First-principles data

Q: What does r2SCAN+D3(BJ) give for thiophosphoryl fluoride (space group Pmn2₁, orthorhombic) (at 6 GPa)?
A: The atomic volume is 13.9 Å³ per atom.

Q: What does r2SCAN+rVV10 give for C2H8ZnN2O4Te2 (space group P21/c) (at 8 GPa)?
A: The atomic volume is 10.5 Å³ per atom.

Q: What does PBEsol give for Y₂C₃N₆ (space group C2/m, monoclinic) (+2.4% biaxial strain in the (001) plane)?
A: The atomic volume is 13.0 Å³ per atom.

Q: What does r2SCAN give for Sn₇C (space group Pm, monoclinic)?
A: The atomic volume is 29.7 Å³ per atom.